Calculated properties

hexagonal CuNiZr (P$\bar{6}$2m, No. 189) / SevenNet-0 (machine-learned potential) (remark: doubtful: it relaxed to a cell whose proportions differ from the given one's by over 8%) / c$_{44}$ 41.07 GPa / ν$_H$ 0.412 / polycrystalline longitudinal sound velocity 4.819 km/s / transverse wave speed c$_T$ in a polycrystalline solid 1.861 km/s / Debye characteristic temperature from elastic data 254.2 K